Calculated properties

shorted metal-ferroelectric-metal structure of Pca2_1 Hf$_{0.5}$Zr$_{0.5}$O$_{2}$(001) with Au(111) as top and bottom electrodes, 8 cation monolayers, chemically ordered, fcc Au epitaxially strained to the ferroelectric, atomically sharp interfaces, monodomain, P referenced to the Fm-3m fluorite phase, layers counted along P
functional: r²SCAN+rVV10
remark: not checked against measurements; an electrode reconstructed
layer-resolved density of states at E$_{F}$ for cation layer 7: 0.0026 per eV per cation
layer-resolved density of states at E$_{F}$ for cation layer 8: 0.042 per eV per cation

metal-ferroelectric-metal stack of (001)-oriented P4mm BaTiO$_{3}$ and Pd(001) electrodes at zero bias, 17 cation planes thick, ending in TiO2, fcc Pd strained to fit the film, abrupt single-domain model, planes counted from the interface that the polarization points away from
functional: r²SCAN+rVV10
remark: not checked against measurements
layer-resolved density of states at E$_{F}$ for cation layer 7: 0.00059 per eV per cation
layer-resolved density of states at E$_{F}$ for cation layer 8: 2.1e-05 per eV per cation
layer-resolved density of states at E$_{F}$ for cation layer 9: 0.0026 per eV per cation
layer-resolved density of states at E$_{F}$ for cation layer 10: 0.00011 per eV per cation
layer-resolved density of states at E$_{F}$ for cation layer 11: 0.015 per eV per cation
layer-resolved density of states at E$_{F}$ for cation layer 12: 0.00050 per eV per cation

a shorted capacitor of wurtzite ZnO (0001) between Ru(0001) electrodes, 8 cation planes thick, hcp Ru strained to fit the film, abrupt single-domain model, planes counted from the interface that the polarization points away from
functional: r²SCAN+rVV10
remark: not checked against measurements
layer-resolved density of states at E$_{F}$ for cation layer 7: 0.017 per eV per cation
layer-resolved density of states at E$_{F}$ for cation layer 8: 0.094 per eV per cation

short-circuited MoSi$_{2}$/o-Hf$_{0.5}$Zr$_{0.5}$O$_{2}$/MoSi$_{2}$ heterostructure (polar Pca2_1 phase, Si-terminated electrodes, all layers (001)-oriented), 8 cation planes thick, ordered alloy, tetragonal MoSi2 strained to fit the film, abrupt single-domain model, polarization counted from cubic fluorite, polarized from bottom to top, with one O vacancy in the outermost layer at the bottom interface, one per 53 Å², neutral cell, planes counted from the interface that the polarization points away from
functional: r²SCAN+rVV10
remark: not checked against measurements
layer-resolved density of states at E$_{F}$ for cation layer 7: 0.0086 per eV per cation
layer-resolved density of states at E$_{F}$ for cation layer 8: 0.11 per eV per cation